{"compound": "Sc4ZrCd5", "space_group": "P4/mmm, #123", "method": "TM", "remark": "doubtful: the cell isn't fully relaxed", "energy of formation [eV per atom]": -0.25}